DFT results

Crystal; Space group; Case; Theory; Remark; Result; experiment
4H-SiC; P6_3mc, hexagonal; (S_{C} + C_{i}) complex, at a hexagonal (h) C lattice site, total spin moment 1 μB in the +1 charge state and 0 μB in the 0 charge state, a metastable rather than ground state in the +1 charge state; DD-r²SCAN; it has rearranged away from the named sites; "(+1/0) donor level above the valence band 1.10 eV; (+1/0) donor level below the conduction band 2.40 eV"; -
cubic ordered AlSb0.75As0.25; P-43m, cubic; Cr_{Al}, alloy with ordered site occupancies; DD-RSH-CAM; "spin-orbit coupling matters here, and is left out; less sure for a partly filled d or f shell; this method missed its lab check"; "(0/-1) acceptor level above the valence band 0.49 eV; (0/-1) acceptor level below the conduction band 0.98 eV"; -
Y interstitial in a-Si2N2O; -; average of the lowest-energy sites of the cells; PBEsol on r²SCAN geometries; "not checked against measurements; a learned potential made the glass; the guest binds to a flaw of the glass in some cells; this method may prefer other sites; a charge between them is left out, as it didn't stay on the guest"; (+3/+1) transition level above the valence band 0.33 eV; -
cubic ordered Mg0.25Zn0.75Se; P-43m, cubic; As_{Se}, alloy with ordered site occupancies; hybrid DFT (HSE06); "the host's gap may be too narrow; not checked against measurements"; "(+1/0) donor level above the valence band 0.41 eV; (+1/0) donor level below the conduction band 2.23 eV; (0/-1) acceptor level above the valence band 0.95 eV; (0/-1) acceptor level below the conduction band 1.69 eV"; -
monoclinic ordered Ga0.125Al0.875N; Cm, monoclinic; Sr_{Ga}, alloy with ordered site occupancies; r²SCAN with HSE06 band edges + a polaron self-interaction correction; "the host's gap may be too narrow; this method missed its lab check"; "(0/-1) acceptor level above the valence band 1.73 eV; (0/-1) acceptor level below the conduction band 3.50 eV"; -
interstitial Ni atom in normal-density a-SiO2 generated by bond switching; -; average of the lowest-energy sites of the cells; DD-PBE0 on r²SCAN geometries; "not checked against measurements; the glass is a bond-switching model"; "(+2/+1) double donor level above the valence band 4.65 eV; (+1/-1) transition level above the valence band 7.47 eV"; -
cubic ordered In0.25Al0.75P; P-43m, cubic; Sb_{Al}, alloy with ordered site occupancies; DD-RSH-CAM; -; "(+2/+1) double donor level above the valence band 1.28 eV; (+2/+1) double donor level below the conduction band 1.27 eV; (+1/0) donor level above the valence band 1.66 eV; (+1/0) donor level below the conduction band 0.89 eV; (0/-1) acceptor level above the valence band 2.40 eV; (0/-1) acceptor level below the conduction band 0.15 eV"; -
wurtzite AlN; P63mc; Hf on Al's site next to Zr on Al's site, in its lowest form at each charge; hybrid DFT (HSE06); not checked against measurements; "(0/-1) acceptor level above the valence band 4.90 eV; pressure coefficient of the (0/-1) transition level relative to the valence band maximum 6 meV/GPa; pressure coefficient of EC − ε(0/-1) 38 meV/GPa"; -
YAG (Y3Al5O12); -; Ir_{Al}, lattice site of multiplicity 16 and Wyckoff letter a, bonded to 6 O, bond lengths averaging 1.92 Å; r²SCAN with HSE06 band edges; "spin-orbit coupling matters here, and is left out; less sure for a partly filled d or f shell; the carriers may be the host's own; a charge may not be stable; the host's gap may be too narrow"; "(0/-2) transition level above the valence band 5.75 eV; (0/-2) transition level below the conduction band 0.50 eV"; -
orthorhombic Si2N2O; Cmc2_1, orthorhombic; vanadium dopant on a silicon site, lowest formation energy configuration for each q; DD-r²SCAN; not checked against measurements; "(0/-1) acceptor level above the valence band 3.83 eV; pressure coefficient of the (0/-1) transition level relative to the valence band maximum 36 meV/GPa; pressure coefficient of EC − ε(0/-1) 27 meV/GPa"; -
zinc-blende GaP; F-43m; Ag on Ga's site, in its lowest form at each charge; DFT (r2SCAN); not checked against measurements; "(-1/-2) double acceptor level above the valence band 0.68 eV; pressure coefficient of the (-1/-2) transition level relative to the valence band maximum 6 meV/GPa; pressure coefficient of EC − ε(-1/-2) -25 meV/GPa"; -
α-quartz SiO2; P3221; C on O's site next to Sn on Si's site, in its lowest form at each charge; DFT (r2SCAN); "the spin is unsure; its two charges lie on unlike sites or axes; not checked against measurements"; "(0/-1) acceptor level above the valence band 3.43 eV; pressure coefficient of the (0/-1) transition level relative to the valence band maximum 9 meV/GPa; pressure coefficient of EC − ε(0/-1) 84 meV/GPa"; -
rutile SnO2; P42/mnm; C on O's site, net spin 0 μB at charge 0 and 1 μB at charge -1; HISS; "one charge is never the lowest (negative U); a lower electronic state was found; this method missed its lab check"; "(0/-1) acceptor level above the valence band 2.76 eV; (0/-1) acceptor level below the conduction band 1.29 eV"; -
3R-MoS2; R3m, rhombohedral; Pd_{Mo}; r²SCAN+rVV10 with HSE06 band edges; "less sure for a partly filled d or f shell; a lower state may be missing"; "(0/-1) acceptor level above the valence band 0.65 eV; (0/-1) acceptor level below the conduction band 0.78 eV"; -
HfSiO4; I41/amd; interstitial Fe; hybrid DFT (HSE06); "a lower state may be missing; less sure for a partly filled d or f shell; a charge may not be stable; the host's gap may be too narrow; this method missed its lab check"; "(0/-1) acceptor level above the valence band 6.04 eV; (0/-1) acceptor level below the conduction band 1.21 eV; (-1/-2) double acceptor level above the valence band 6.18 eV; (-1/-2) double acceptor level below the conduction band 1.06 eV"; -
MgAl2O4 spinel; Fd-3m, cubic; Ba_{Al}; hybrid DFT (HSE06); "a lower state may be missing; the host's gap may be too narrow; not checked against measurements"; "(+2/+1) double donor level above the valence band 0.31 eV; (+2/+1) double donor level below the conduction band 6.87 eV; (+1/0) donor level above the valence band 1.07 eV; (+1/0) donor level below the conduction band 6.11 eV; (0/-1) acceptor level above the valence band 1.59 eV; (0/-1) acceptor level below the conduction band 5.59 eV"; -
zinc-blende GaAs; -; O_{As}, μ_tot(q = 0) = 1 μB, μ_tot(q = -1) = 0 μB; DD-r²SCAN; one charge is never the lowest (negative U); "(0/-1) acceptor level above the valence band 0.91 eV; (0/-1) acceptor level below the conduction band 0.44 eV"; GaAs (F-43m): defect level below the conduction band 825 meV (for O, deep acceptor, O on As site (EL-0))
Pt-for-P substitution in suspended monolayer black phosphorus; -; -; dielectric-dependent range-separated hybrid r²SCAN; "the same atoms are lower as another defect; such values missed their lab check"; "(+1/0) donor level above the valence band 0.23 eV; (+1/0) donor level below the conduction band 1.92 eV; position of the +1/0 defect transition level relative to E_vac -5.53 eV; (0/-1) acceptor level above the valence band 1.19 eV; (0/-1) acceptor level below the conduction band 0.96 eV; position of the 0/-1 defect transition level relative to E_vac -4.57 eV"; -
zinc-blende ZnSe; F-43m, cubic; Pt_{Zn}; r²SCAN with HSE06 band edges; "spin-orbit coupling matters here, and is left out; less sure for a partly filled d or f shell; a charge may not be stable; the host's gap may be too narrow"; "(-1/-2) double acceptor level above the valence band 2.18 eV; (-1/-2) double acceptor level below the conduction band 0.24 eV"; -
wurtzite GaN; -; (As_{N} + Mn_{Ga}) complex, lowest formation energy configuration for each q; DD-r²SCAN; not checked against measurements; "(+1/0) donor level above the valence band 1.32 eV; pressure coefficient of the (+1/0) transition level relative to the valence band maximum 10 meV/GPa; pressure coefficient of EC − ε(+1/0) 28 meV/GPa"; -
rutile GeO2; P42/mnm; N on O's site, net spin 0 μB at charge +5 and 1 μB at charge +4, in a metastable form at charge +5; HISS; "it has rearranged away from the named sites; the same atoms are lower as another defect; an unsure charge correction; this method missed its lab check"; "(+5/+4) transition level above the valence band 0.56 eV; (+5/+4) transition level below the conduction band 4.48 eV"; -
free-standing puckered SnS ML with Se at one S site; -; -; dielectric-dependent range-separated hybrid r²SCAN; "the defect holds the carrier little better than the perfect sheet does; one charge is never the lowest in HSE06 (negative U); such values missed their lab check"; "(+1/0) donor level above the valence band 0.27 eV; (+1/0) donor level below the conduction band 2.82 eV; position of the +1/0 defect transition level relative to E_vac -5.41 eV"; -
zinc-blende GaSb; -; Ni_{Ga}, μ_tot(q = -1) = 2 μB, μ_tot(q = -2) = 1 μB; DD-r²SCAN; -; "(-1/-2) double acceptor level above the valence band 0.69 eV; (-1/-2) double acceptor level below the conduction band 0.02 eV"; -
Ni interstitial in a-Nb2O5; -; average of the lowest-energy sites of the cells; DFT (r2SCAN); "not checked against measurements; a learned potential made the glass"; (+3/+2) triple donor level above the valence band 1.05 eV; -
alpha-Al2O3; -; N_{i}, μ_tot(q = +3) = 0 μB, μ_tot(q = +2) = 1 μB; hybrid DFT (HSE06); the same atoms are lower as another defect; "(+3/+2) triple donor level above the valence band 1.43 eV; (+3/+2) triple donor level below the conduction band 6.68 eV"; -
Al7BN8; Cm; Re on Al's site, an ordered alloy, on the 4b site with 4 N neighbours at a mean 1.90 Å; DD-RSH-CAM; "spin-orbit coupling matters here, and is left out; less sure for a partly filled d or f shell; the carriers may be the host's own; a charge may not be stable"; "(-2/-3) triple acceptor level above the valence band 5.48 eV; (-2/-3) triple acceptor level below the conduction band 0.41 eV"; -
bixbyite Sc2O3; -; N_{O}, μ_tot(q = +2) = 1 μB, μ_tot(q = +1) = 0 μB; DD-r²SCAN; -; "(+2/+1) double donor level above the valence band 2.42 eV; (+2/+1) double donor level below the conduction band 4.30 eV"; -
cubic BAs; F-43m, cubic; Ge_{B}, lowest formation energy configuration for each q; hybrid DFT (HSE06); "one charge would lose its carrier to a band; not checked against measurements"; "(+1/0) donor level above the valence band 1.83 eV; pressure coefficient of the (+1/0) transition level relative to the valence band maximum -4 meV/GPa; pressure coefficient of EC − ε(+1/0) -2 meV/GPa"; -
cubic Y2O3; Ia-3; Zr on Y's site next to interstitial O, in its lowest form at each charge; DD-r²SCAN; not checked against measurements; "(+1/-1) transition level above the valence band 2.45 eV; pressure coefficient of the (+1/-1) transition level relative to the valence band maximum 1 meV/GPa; pressure coefficient of EC − ε(+1/-1) 28 meV/GPa"; -
substitutional Si–S vacancy complex, with Si at the W site, in freestanding monolayer 2H-WS2; -; -; rev-vdW-DF2; such values missed their lab check; "(-1/-2) double acceptor level above the valence band 2.22 eV; (-1/-2) double acceptor level below the conduction band -0.36 eV; position of the -1/-2 defect transition level relative to E_vac -3.71 eV"; -
hexagonal La2O3; -; Ag_{La}; DD-RSH-CAM; "less sure for a partly filled d or f shell; r2SCAN misplaces the host's 4f levels; a lower state may be missing; the host's gap may be too wide"; "(-2/-4) transition level above the valence band 5.27 eV; (-2/-4) transition level below the conduction band 0.96 eV"; -
Si2CN4; Aea2; Be on Si's site; hybrid DFT (HSE06); the host's gap may be too narrow; "(+1/0) donor level above the valence band 0.44 eV; (+1/0) donor level below the conduction band 5.35 eV; (0/-1) acceptor level above the valence band 0.97 eV; (0/-1) acceptor level below the conduction band 4.81 eV; (-1/-2) double acceptor level above the valence band 1.71 eV; (-1/-2) double acceptor level below the conduction band 4.07 eV"; -